Relaxed structures from a DFT study of B on Sn's site in Zn2SnO4 (P4122)

They can include metastable forms and reference structures, such as a clean host or a free molecule. Learned potentials proposed many of the starting structures, and made any amorphous part.

A periodic cell (BO64Sn15Zn32, charge +3, net moment 2 μB), relaxed in DD-RSH-CAM with forces of up to 0.20 eV/Å left:
112
Lattice="6.133 6.133 -8.6148 6.133 -6.133 -8.6148 -6.133 6.133 -8.6148" pbc="T T T"
Zn 4.772 6.138 -23.715
O 4.507 3.206 -21.624
O 4.559 6.051 -21.634
Zn 6.123 4.735 -21.517
O 7.727 3.17 -21.414
Zn 4.595 7.651 -20.514
O 2.912 4.629 -19.535
Sn 7.599 3.06 -19.374
O 6.235 4.548 -19.442
O 9.084 1.586 -19.262
O 2.961 7.795 -19.283
O 6.223 1.573 -19.231
O 3.135 1.902 -19.023
Zn 4.611 4.763 -18.43
B 3.206 2.56 -17.803
O 1.967 3.035 -17.39
O 7.691 0.116 -17.262
O 7.755 2.943 -17.325
O 1.566 6.214 -17.302
O 1.587 9.025 -17.335
O 10.744 0.111 -17.191
Sn 9.219 1.437 -17.223
Zn 6.245 1.568 -17.187
O 4.383 2.926 -17.23
O 4.549 6.226 -17.174
Sn 3.052 7.548 -17.23
Zn 7.66 4.599 -16.155
Zn 1.575 4.66 -16.098
Zn 1.513 10.112 -15.753
O -0.025 1.6 -15.232
O 6.006 1.586 -15.235
O 9.361 1.594 -15.187
O 3.168 7.751 -15.18
O 5.946 -1.498 -15.067
Sn 4.55 3.022 -15.082
Sn -1.438 3.072 -15.075
O 5.971 4.479 -15.099
Zn -1.385 6.144 -15.077
Zn 4.738 6.11 -15.074
O -0.073 7.747 -15.114
Sn -1.506 9.177 -15.054
O 3.284 1.506 -15.011
O -0.083 4.561 -15.033
O -0.124 10.655 -14.992
O 3.173 -1.646 -14.898
O 3.185 4.567 -14.94
Zn 4.677 0.107 -14.826
Zn 1.616 1.524 -14.008
Zn 7.672 1.562 -14.042
Zn 1.544 7.622 -13.948
O 4.569 -2.944 -12.996
Sn 9.186 -1.416 -12.966
O -1.59 3.21 -13.027
O 4.561 3.214 -13.006
Zn 6.114 4.639 -13.016
O 4.583 6.033 -12.953
Sn 3.067 -1.473 -12.853
Zn 6.128 -1.401 -12.928
O 7.682 -0.075 -12.91
Zn 0.021 4.734 -12.938
Sn 3.081 4.677 -12.88
O -1.587 6.058 -12.947
O 7.717 -2.94 -12.829
O 1.575 -0.118 -12.849
O 4.564 -0.125 -12.846
O 1.603 3.204 -12.812
O 7.707 3.215 -12.843
O 1.586 6.033 -12.82
Zn 4.539 7.667 -11.867
Zn 4.563 1.572 -11.815
Zn -1.471 7.706 -11.835
O -3.249 4.577 -10.914
Sn 7.577 -3 -10.822
O 2.921 -1.609 -10.833
O 6.207 -1.583 -10.789
Zn 1.393 0.014 -10.767
Zn 7.505 0.021 -10.795
Sn 1.474 3.046 -10.776
Sn 7.559 3.061 -10.787
O 0.087 4.524 -10.831
O 2.928 4.544 -10.837
O 6.233 4.568 -10.773
O 0.054 1.604 -10.713
O 2.922 1.577 -10.654
O 6.222 1.581 -10.721
Zn 1.393 6.11 -10.727
O 6.361 -4.58 -10.588
Zn -1.565 4.025 -10.066
Zn 4.556 -1.511 -9.672
Zn 4.573 4.563 -9.657
O 1.563 0.091 -8.663
O 1.572 2.931 -8.716
Zn 6.054 -4.588 -8.624
Zn 0.007 1.398 -8.603
Zn 6.107 1.383 -8.624
Sn 3.05 1.451 -8.61
O -2.579 5.94 -8.611
O 4.567 -3.19 -8.52
O 4.543 0.099 -8.548
O -1.626 2.904 -8.509
O 4.531 2.921 -8.491
O -3.743 5.961 -8.546
Zn 1.5 4.592 -7.547
O 3.188 1.569 -6.56
O -0.115 1.582 -6.516
O 3.208 -1.595 -6.379
Sn -1.455 3.069 -6.443
O 3.175 4.539 -6.377
Zn 1.535 1.56 -5.441
Sn 3.063 -1.447 -4.361
O 1.561 -0.09 -4.324
Zn 1.274 -0.024 -2.39

A periodic cell (BO64Sn15Zn32, charge +3, net moment 2 μB), relaxed in HSE06 with forces of up to 0.17 eV/Å left:
112
Lattice="6.133 6.133 -8.6148 6.133 -6.133 -8.6148 -6.133 6.133 -8.6148" pbc="T T T"
Zn 4.785 6.141 -23.713
O 4.514 3.207 -21.613
O 4.568 6.071 -21.635
Zn 6.124 4.745 -21.517
O 7.721 3.169 -21.421
Zn 4.59 7.661 -20.508
O 2.913 4.641 -19.525
Sn 7.59 3.056 -19.371
O 6.218 4.547 -19.444
O 9.088 1.577 -19.271
O 2.961 7.786 -19.293
O 6.198 1.558 -19.225
O 3.134 1.884 -19.027
Zn 4.604 4.757 -18.427
B 3.215 2.546 -17.802
O 1.968 3.014 -17.374
O 7.684 0.093 -17.263
O 7.749 2.936 -17.314
O 1.556 6.195 -17.305
O 1.582 9.029 -17.332
O 10.759 0.088 -17.187
Sn 9.223 1.424 -17.221
Zn 6.23 1.542 -17.187
O 4.402 2.916 -17.233
O 4.554 6.207 -17.165
Sn 3.05 7.537 -17.228
Zn 7.665 4.59 -16.155
Zn 1.577 4.643 -16.105
Zn 1.517 10.132 -15.766
O 0.005 1.591 -15.234
O 6.02 1.581 -15.236
O 9.361 1.583 -15.173
O 3.171 7.738 -15.168
O 5.953 -1.486 -15.078
Sn 4.556 3.024 -15.082
Sn -1.428 3.068 -15.078
O 5.988 4.484 -15.097
Zn -1.371 6.142 -15.077
Zn 4.753 6.113 -15.065
O -0.059 7.74 -15.117
Sn -1.498 9.178 -15.055
O 3.28 1.497 -15.047
O -0.065 4.563 -15.033
O -0.111 10.668 -14.993
O 3.174 -1.635 -14.908
Zn 4.681 0.105 -14.855
O 3.187 4.577 -14.949
Zn 1.631 1.529 -14.015
Zn 7.673 1.566 -14.049
Zn 1.548 7.633 -13.954
O 4.581 -2.945 -12.98
Sn 9.187 -1.403 -12.968
O -1.581 3.211 -13.02
O 4.57 3.216 -12.996
Zn 6.122 4.649 -13.016
Zn 6.128 -1.388 -12.933
O 1.567 -0.097 -12.852
O 4.567 -0.106 -12.858
O 7.676 -0.056 -12.913
O 7.7 3.212 -12.859
Zn 0.022 4.747 -12.939
Sn 3.084 4.69 -12.876
O -1.579 6.074 -12.949
O 4.598 6.05 -12.946
O 7.706 -2.936 -12.841
Sn 3.067 -1.459 -12.848
O 1.596 3.203 -12.825
O 1.581 6.054 -12.817
Zn 4.541 7.672 -11.859
Zn 4.557 1.578 -11.821
Zn -1.49 7.705 -11.834
O -3.253 4.594 -10.904
Sn 7.569 -2.997 -10.822
O 2.92 -1.603 -10.818
O 6.191 -1.579 -10.791
Zn 1.381 0.011 -10.767
Zn 7.492 0.022 -10.799
Sn 1.465 3.044 -10.774
Sn 7.553 3.059 -10.79
O 0.072 4.538 -10.829
O 2.925 4.55 -10.825
O 6.217 4.57 -10.766
O 0.041 1.594 -10.71
O 2.921 1.568 -10.667
O 6.204 1.577 -10.722
Zn 1.384 6.112 -10.726
O 6.342 -4.584 -10.581
Zn -1.574 4.051 -10.052
Zn 4.554 -1.52 -9.669
Zn 4.566 4.553 -9.654
O 1.555 0.072 -8.665
O 1.563 2.93 -8.704
Zn 6.08 -4.61 -8.616
Zn 0.006 1.388 -8.603
Sn 3.047 1.438 -8.612
Zn 6.108 1.374 -8.624
O -2.589 5.947 -8.612
O 4.581 -3.195 -8.531
O 4.55 0.083 -8.546
O -1.622 2.909 -8.512
O 4.536 2.917 -8.501
O -3.773 5.967 -8.547
Zn 1.503 4.581 -7.545
O -0.099 1.58 -6.514
O 3.189 1.559 -6.549
O 3.209 -1.59 -6.392
Sn -1.45 3.067 -6.441
O 3.174 4.546 -6.39
Zn 1.541 1.567 -5.436
Sn 3.064 -1.435 -4.363
O 1.559 -0.068 -4.312
Zn 1.26 -0.021 -2.37

A periodic cell (BO64Sn15Zn32, charge +1, net moment 2 μB), relaxed in DD-RSH-CAM:
112
Lattice="6.133 6.133 -8.6148 6.133 -6.133 -8.6148 -6.133 6.133 -8.6148" pbc="T T T"
Zn 4.703 6.124 -23.689
O 4.557 3.183 -21.639
O 4.551 6.024 -21.585
Sn 3.074 4.654 -21.532
Zn 6.138 4.727 -21.53
O 7.748 3.216 -21.436
Zn 4.576 7.665 -20.463
O 2.962 4.459 -19.472
O 6.238 1.597 -19.351
Sn 7.608 3.088 -19.381
O 6.245 4.566 -19.444
O 9.076 1.599 -19.283
O 2.925 7.706 -19.284
O 2.964 1.423 -19.034
Zn 4.632 4.587 -18.264
B 3.049 0.603 -17.885
O 1.842 0.156 -17.372
O 1.606 9.096 -17.353
O 7.656 0.13 -17.285
Zn 5.965 1.507 -17.317
O 7.757 2.958 -17.346
O 1.371 3.13 -17.265
O 1.578 6.268 -17.272
O 10.705 0.097 -17.192
Zn 0.044 1.357 -17.201
Sn 9.184 1.452 -17.231
O 4.558 6.259 -17.171
Sn 3.075 7.611 -17.231
O 4.638 3.028 -17.117
Zn 1.538 4.78 -16.015
O 5.974 1.545 -15.177
O 9.325 1.58 -15.185
Sn 4.694 3.124 -15.167
O 3.209 7.762 -15.179
O 6.024 -1.537 -15.057
Zn 4.689 0.007 -15.109
O -0.095 1.566 -15.144
Sn -1.462 3.067 -15.088
Zn -1.419 6.149 -15.07
Zn 4.756 6.168 -15.066
O -0.081 7.714 -15.121
Sn -1.431 9.204 -15.083
O -0.069 10.704 -15.06
O 3.225 -1.554 -14.978
O 9.341 -1.602 -14.969
O -0.116 4.572 -14.995
O 3.199 4.578 -14.967
O 6.067 4.592 -15.017
O 3.19 1.575 -14.917
Zn 7.636 1.508 -14.037
Zn 1.557 7.7 -13.989
Zn 1.407 1.56 -13.89
O 4.529 3.198 -13.085
O 4.566 -2.906 -13.026
O 4.552 -0.073 -12.975
O -1.598 3.183 -13.039
Zn 6.123 4.684 -12.966
O 4.57 6.051 -12.957
Sn 3.073 -1.433 -12.917
Zn 6.12 -1.389 -12.904
O 1.568 -0.092 -12.855
O 7.71 -0.129 -12.868
Sn 3.077 4.692 -12.919
Zn -0.006 4.755 -12.912
O -1.607 6.038 -12.95
O 1.585 6.05 -12.878
O 7.789 -3.014 -12.782
O 1.576 3.226 -12.806
O 7.703 3.173 -12.843
Zn 4.58 1.567 -11.858
Zn -1.511 7.661 -11.835
O 2.958 -1.582 -10.877
O -3.225 4.509 -10.906
O 2.931 4.549 -10.874
Sn 7.646 -3.112 -10.752
O 6.268 -1.626 -10.796
Zn 1.395 0.01 -10.76
Zn 7.526 -0.018 -10.754
Sn 7.576 3.038 -10.791
Sn 1.453 3.078 -10.76
O 6.198 4.519 -10.827
O 0.093 4.567 -10.819
Zn 1.404 6.147 -10.76
O 6.258 -4.557 -10.674
O 0.087 1.597 -10.727
O 2.933 1.61 -10.671
O 6.218 1.562 -10.728
Zn -1.553 4.492 -9.775
Zn 4.599 -1.549 -9.686
Zn 4.564 4.576 -9.687
O -1.887 6.267 -8.81
O 1.583 0.109 -8.67
O 1.602 2.946 -8.717
O 4.56 0.094 -8.57
Zn 0.008 1.407 -8.618
Zn 6.125 1.417 -8.618
Sn 3.077 1.457 -8.624
O 4.561 -3.21 -8.51
O 4.55 2.933 -8.514
O -1.589 2.954 -8.515
Zn 1.55 -1.538 -7.561
Zn 1.544 4.616 -7.555
Zn -4.534 4.588 -7.542
O 3.219 1.59 -6.573
O -0.077 1.605 -6.513
Sn -1.436 3.085 -6.462
O 3.199 -1.593 -6.366
Zn 1.566 1.527 -5.416
Sn 3.055 -1.481 -4.329
O 1.574 -0.106 -4.274
Zn -1.55 1.566 -3.23
Zn 1.253 -0.035 -2.277
